Computed values

DFT (PBEsol) gives V2Co3 (space group No. 139) (P = 4 GPa) a density of electronic states g(E) within roughly 0.2 eV on either side of the Fermi level of 0.955 states/eV per atom, a spin polarization near the Fermi level of -18.21 % and a largest atomic spin magnetic moment of 1.120 μ_B. DFT (PBEsol) gives NaAlSiO4 (space group No. 82) (remark: doubtful) an orientationally averaged effective hole mass (harmonic average) of 5.555 m_e. PBEsol+DMFT gives Ti3InN (space group Cmmm) a max. long-lived d moment (PM state) of 0.187 μ_B, a largest instantaneous d-shell moment m_inst of 1.604 μ_B and a ratio of the quasiparticle effective mass to the band mass of 1.222. HISS predicts that TlGa3Al2As6 (space group No. 156) (using the TlGa3Al2P6 cell parameters) has a computed lowest direct bandgap of 1.218 eV. DFT-LDA gives V4ZnAlN2 (space group No. 187) a density of electronic states g(E) within roughly 0.2 eV on either side of the Fermi level of 0.624 states/eV per atom. DFT (PBEsol) gives CrSi2-type tantalum digermanide (P = 10 GPa) a density of electronic states g(E) within roughly 0.2 eV on either side of the Fermi level of 0.358 states/eV per atom. PBEsol+DMFT predicts that TiVGe (space group No. 139) has a max. long-lived d moment (PM state) of 0.183 μ_B, a largest instantaneous d-shell moment m_inst of 1.851 μ_B and a ratio of the quasiparticle effective mass to the band mass of 1.245. optPBE-vdW predicts that YAuP (space group P-6m2) (remark: without LO-TO splitting) has a highest phonon wavenumber at q = 0 (without LO–TO splitting) of 276 1/cm. HSE06+D3 predicts that Ca2In2S5 (space group No. 164) (ε_biax = +1.6% in the (0001) plane) has a computed energy band gap of 1.6 eV. r2SCAN meta-GGA gives MgLaY (space group No. 63) an EPC constant λ of 0.696 and a mean free path of electrons at room temperature of 2.470 nm. r2SCAN meta-GGA predicts that CoRh2Zn (space group No. 123) has a Poisson's ratio (Voigt–Reuss–Hill average) of 0.311, a polycrystalline longitudinal sound velocity of 5.629 km s⁻¹, a polycrystalline shear wave velocity of 2.950 km s⁻¹ and a θD from the mean sound velocity of 415.9 K. PET-OMat-S (machine-learned potential) gives Ba4AsBr4Cl (space group No. 71) a mean atomic volume of 41 Å³/atom.